With HSE06, we obtain for Ag₆AsPS₈ (No. 6) a computed minimum vertical band gap of 1.857 eV.